Compound & Symmetry & Method & Remark & Result \\
\hline
InAl$_{7}$N$_{5}$As$_{3}$ & Pm & HSE06 hybrid DFT & doubtful: the gap is so narrow that the bands may be inverted & conduction-band effective mass 0.24 m_e \\
Mg4NiRh & P2/m & r2SCAN meta-GGA & - & calculated density 4.280 g/cm^3; mean nearest-neighbour (NN) spacing 2.642 Å; mean Rh–neighbor distance (8 nearest neighbors) 2.644 Å; mean Ni–neighbor distance (8 nearest neighbors) 2.644 Å \\